First-principles data

At the rev-vdW-DF2 level, Mo(CH3NCH2)(N(CH3)2)3 adsorbed on Mo/N-terminated β-Mo2N(001) shows a C-H bond length within the adsorbate of 1.16 Å, a longest Mo-N bond length within the adsorbate of 2.23 Å and a longest C-N bond length within the adsorbate of 1.47 Å. According to rev-vdW-DF2, Al(CH3CH(CH2)CH3)2(EtCp) adsorbed on Al/Co-terminated CoAl(110) (remark: the program warned about an electronic state) has a C-H bond length within the adsorbate of 1.17 Å and a longest C-C bond length within the adsorbate of 1.55 Å. At the rev-vdW-DF2 level, Mo(CH2CHCH2)Cp(CO)2 adsorbed on Mo(111) (remark: some starts fell apart, so it may be short-lived) shows a C-H bond length within the adsorbate of 1.18 Å and a longest C-O bond length within the adsorbate of 1.39 Å. According to rev-vdW-DF2, SiF3CH3(ads) on NbSi2(10-12) with Si termination has a C-H bond length within the adsorbate of 1.10 Å, a C-Si bond length within the adsorbate of 1.83 Å and a longest Si-F bond length within the adsorbate of 1.60 Å.